DFT results

B3LYP-D4/C-PCM with no outer waters predicts that [Ni(C$_{5}$H$_{7}$NO$_{4}$)(H$_{2}$O)$_{3}$] in aqueous solution (octahedral, triplet, ligand bound by 1 amine N and 2 carboxyl O; ligand, in any protonation state: L-glutamate) has a smallest bond length r(Ni–O) to a ligand carboxyl group of 2.041 Å, a max r(Ni–O) for bound carboxyl O of 2.047 Å, a nickel–amine nitrogen bond length of 2.064 Å, a distance from Ni to the nearest coordinated water oxygen of 2.127 Å and a largest Ni–O$_{w}$ bond distance of 2.147 Å.